First-principles data

epsilon-NTa(10-10) slab [P-62m], 6.0 Å thick / r²SCAN / computed E_gap 0.00 eV; vs measured: bulk NTa (ε, hexagonal, P-62m): band gap = 0 eV (a metal, no gap)
Zn4SSe2Te [P3m1], (11-20) surface, 10.2 Å film / PBEsol / electron affinity (EA) 3.87 eV